single platinum adatom on copper (100) subjected to 3% in-plane biaxial compression / transition-state theory on RPBE with r2SCAN+rVV10's prefactor (remark: not checked against measurements) / rate per path of hopping in the easiest direction (25 °C) 0.034 s⁻¹ / rate per path of hopping in the easiest direction (100 °C) 21 s⁻¹ / rate per path of hopping in the easiest direction (250 °C) 31000 s⁻¹ / rate per path of hopping in the easiest direction (400 °C) 1.8e+06 s⁻¹
single Zn adatom on the Pd(111) surface / transition-state theory on PBEsol (remark: the same calculation in r2SCAN+rVV10 missed its lab check on barriers) / rate per path of hopping in the easiest direction (25 °C) 1.5e+10 s⁻¹ / rate per path of hopping in the easiest direction (100 °C) 4e+10 s⁻¹
single Ti adatom on bare W-terminated WC(0001) / transition-state theory on rev-vdW-DF2 with r2SCAN+rVV10's prefactor (remark: the same calculation in r2SCAN+rVV10 missed its lab check on barriers) / rate per path of hopping in the easiest direction (25 °C) 1.9e+10 s⁻¹ / rate per path of hopping in the easiest direction (100 °C) 5.1e+10 s⁻¹
single Cu adatom on the Mo(211) surface / transition-state theory on r2SCAN+rVV10 (remark: this method missed its lab check on barriers; the slab's magnetism may be an artefact) / rate per path of hopping in the easiest direction (25 °C) 3e+06 s⁻¹ / rate per path of hopping in the easiest direction (100 °C) 4.6e+07 s⁻¹ / rate per path of hopping in the easiest direction (250 °C) 1e+09 s⁻¹ / rate per path of hopping in the easiest direction (400 °C) 5.8e+09 s⁻¹
individual W adatom on Ag(111) at +3% (tensile) in-plane biaxial strain / transition-state theory on PBEsol with r2SCAN+rVV10's prefactor (remark: not checked against measurements; only a scale, as the barrier is under 3 kT) / rate per path of hopping in the easiest direction (25 °C) 4.7e+11 s⁻¹ / rate per path of hopping in the easiest direction (100 °C) 5.6e+11 s⁻¹ / rate per path of hopping in the easiest direction (250 °C) 6.8e+11 s⁻¹ / rate per path of hopping in the easiest direction (400 °C) 7.5e+11 s⁻¹
a single Na adatom on monolayer 1T-HfS2 / transition-state theory on rev-vdW-DF2 with r2SCAN+rVV10's prefactor (remark: the same calculation in r2SCAN+rVV10 missed its lab check on barriers) / rate per path of hopping in the easiest direction (25 °C) 2.4e+10 s⁻¹ / rate per path of hopping in the easiest direction (100 °C) 6.3e+10 s⁻¹
single Mn adatom on the Rh(110) surface / transition-state theory on RPBE with PBEsol's prefactor (remark: the same calculation in r2SCAN+rVV10 missed its lab check on barriers) / rate per path of hopping in the easiest direction (25 °C) 1.3e+07 s⁻¹ / rate per path of hopping in the easiest direction (100 °C) 1.5e+08 s⁻¹ / rate per path of hopping in the easiest direction (250 °C) 2.4e+09 s⁻¹ / rate per path of hopping in the easiest direction (400 °C) 1.1e+10 s⁻¹
a single Ni adatom on bare ZrN(100) / transition-state theory on r2SCAN+rVV10 (remark: this method missed its lab check on barriers; the program warned about an electronic state) / rate per path of hopping in the easiest direction (25 °C) 0.053 s⁻¹ / rate per path of hopping in the easiest direction (100 °C) 28 s⁻¹ / rate per path of hopping in the easiest direction (250 °C) 35000 s⁻¹ / rate per path of hopping in the easiest direction (400 °C) 1.9e+06 s⁻¹
single H adatom on the Ru(10-10) surface / transition-state theory on PBEsol (remark: the same calculation in r2SCAN+rVV10 missed its lab check on barriers) / rate per path of hopping in the easiest direction (25 °C) 8.5e+10 s⁻¹ / rate per path of hopping in the easiest direction (100 °C) 2.3e+11 s⁻¹
a single Pd adatom on monolayer 1T-ZrS2 / transition-state theory on HSE06//r2SCAN+rVV10 with r2SCAN+rVV10's prefactor (remark: the same calculation in r2SCAN+rVV10 missed its lab check on barriers) / rate per path of hopping in the easiest direction (25 °C) 6.7 s⁻¹ / rate per path of hopping in the easiest direction (100 °C) 1500 s⁻¹ / rate per path of hopping in the easiest direction (250 °C) 690000 s⁻¹ / rate per path of hopping in the easiest direction (400 °C) 2.1e+07 s⁻¹
V adatom/4H-SiC(0001):H (one H on each outermost Si) / transition-state theory on r2SCAN+rVV10 (remark: this method missed its lab check on barriers) / rate per path of hopping in the easiest direction (25 °C) 2.2e+10 s⁻¹ / rate per path of hopping in the easiest direction (100 °C) 6.9e+10 s⁻¹ / rate per path of hopping in the easiest direction (250 °C) 2.5e+11 s⁻¹
single ruthenium adatom on Co(0001) whose surface layer is a quarter Ni / transition-state theory on r2SCAN+rVV10 with RPBE's prefactor (remark: not checked against measurements; the added element's arrangement is assumed; only a scale, as the barrier is under 3 kT) / rate per path of hopping in the easiest direction (400 °C) 1.4e+11 s⁻¹
single tungsten adatom on Ta(110) whose surface layer is a quarter Ag / transition-state theory on r2SCAN+rVV10 (remark: not checked against measurements; the added element's arrangement is assumed) / rate per path of hopping in the easiest direction (25 °C) 2.7e-11 s⁻¹ / rate per path of hopping in the easiest direction (100 °C) 1.2e-06 s⁻¹ / rate per path of hopping in the easiest direction (250 °C) 0.22 s⁻¹ / rate per path of hopping in the easiest direction (400 °C) 190 s⁻¹
individual Ta adatom on Pt(111) at +3% (tensile) in-plane biaxial strain / transition-state theory on RPBE with PBEsol's prefactor (remark: not checked against measurements) / rate per path of hopping in the easiest direction (25 °C) 1.9e+06 s⁻¹ / rate per path of hopping in the easiest direction (100 °C) 3.4e+07 s⁻¹ / rate per path of hopping in the easiest direction (250 °C) 9.2e+08 s⁻¹ / rate per path of hopping in the easiest direction (400 °C) 5.8e+09 s⁻¹
single Os adatom on the Au(111) surface / transition-state theory on RPBE with r2SCAN+rVV10's prefactor (remark: the same calculation in r2SCAN+rVV10 missed its lab check on barriers) / rate per path of hopping in the easiest direction (25 °C) 5.9e+10 s⁻¹
single F adatom on the Re(0001) surface / transition-state theory on r2SCAN+rVV10 (remark: this method missed its lab check on barriers; a lower route may have been missed) / rate per path of hopping in the easiest direction (25 °C) 6.6e+07 s⁻¹ / rate per path of hopping in the easiest direction (100 °C) 7.4e+08 s⁻¹ / rate per path of hopping in the easiest direction (250 °C) 1.2e+10 s⁻¹ / rate per path of hopping in the easiest direction (400 °C) 5.4e+10 s⁻¹
a single Au adatom on Ir(100) / transition-state theory on PBEsol with r2SCAN+rVV10's prefactor (remark: the same calculation in r2SCAN+rVV10 missed its lab check on barriers) / rate per path of hopping in the easiest direction (25 °C) 21 s⁻¹ / rate per path of hopping in the easiest direction (100 °C) 3300 s⁻¹ / rate per path of hopping in the easiest direction (250 °C) 1.1e+06 s⁻¹ / rate per path of hopping in the easiest direction (400 °C) 2.6e+07 s⁻¹
single cobalt adatom on Al(111) whose surface layer is a quarter Ga / transition-state theory on r2SCAN+rVV10 (remark: not checked against measurements; the adatom is metastable, as it's lower once it enters or rearranges the surface; functionals disagree on its spin; the added element's arrangement is assumed) / rate per path of hopping in the easiest direction (25 °C) 9.7e+09 s⁻¹ / rate per path of hopping in the easiest direction (100 °C) 3.2e+10 s⁻¹ / rate per path of hopping in the easiest direction (250 °C) 1.3e+11 s⁻¹
single Cu adatom on monolayer h-BN under 3% of biaxial tension / transition-state theory on rev-vdW-DF2 with r2SCAN+rVV10's prefactor (remark: the same calculation in r2SCAN+rVV10 missed its lab check on barriers; only a scale, as the barrier is under 3 kT) / rate per path of hopping in the easiest direction (100 °C) 8.9e+10 s⁻¹ / rate per path of hopping in the easiest direction (250 °C) 2e+11 s⁻¹ / rate per path of hopping in the easiest direction (400 °C) 3.2e+11 s⁻¹
a single Ag adatom on monolayer MoS2 under 3% of biaxial tension / transition-state theory on HSE06//r2SCAN+rVV10 with r2SCAN+rVV10's prefactor (remark: the same calculation in r2SCAN+rVV10 missed its lab check on barriers; only a scale, as the barrier is under 3 kT) / rate per path of hopping in the easiest direction (100 °C) 9.1e+10 s⁻¹ / rate per path of hopping in the easiest direction (250 °C) 2e+11 s⁻¹ / rate per path of hopping in the easiest direction (400 °C) 3.1e+11 s⁻¹
single titanium adatom on tungsten (110) subjected to 1.5% in-plane biaxial compression / transition-state theory on PBEsol with r2SCAN+rVV10's prefactor (remark: not checked against measurements) / rate per path of hopping in the easiest direction (25 °C) 40000 s⁻¹ / rate per path of hopping in the easiest direction (100 °C) 1.5e+06 s⁻¹ / rate per path of hopping in the easiest direction (250 °C) 9.9e+07 s⁻¹ / rate per path of hopping in the easiest direction (400 °C) 9.9e+08 s⁻¹
Mn/wurtzite ZnO(10-10) (single adatom, bare surface) / transition-state theory on HSE06//r2SCAN+rVV10 with r2SCAN+rVV10's prefactor (remark: the same calculation in r2SCAN+rVV10 missed its lab check on barriers; the adatom is metastable, as it's lower once it enters or rearranges the surface; only a scale, as the barrier is under 3 kT) / rate per path of hopping in the easiest direction (100 °C) 3.6e+11 s⁻¹ / rate per path of hopping in the easiest direction (250 °C) 7.2e+11 s⁻¹ / rate per path of hopping in the easiest direction (400 °C) 1.1e+12 s⁻¹
single F atom adsorbed on monolayer MoTe<sub>2</sub> / transition-state theory on r2SCAN+rVV10 (remark: this method missed its lab check on barriers; may depend on the cell and k-mesh) / rate per path of hopping in the easiest direction (25 °C) 3.8e+09 s⁻¹ / rate per path of hopping in the easiest direction (100 °C) 1.8e+10 s⁻¹ / rate per path of hopping in the easiest direction (250 °C) 1e+11 s⁻¹ / rate per path of hopping in the easiest direction (400 °C) 2.7e+11 s⁻¹
a single Bi adatom on Os(0001) / transition-state theory on RPBE with r2SCAN+rVV10's prefactor (remark: the same calculation in r2SCAN+rVV10 missed its lab check on barriers) / rate per path of hopping in the easiest direction (25 °C) 6.3e+09 s⁻¹ / rate per path of hopping in the easiest direction (100 °C) 1.8e+10 s⁻¹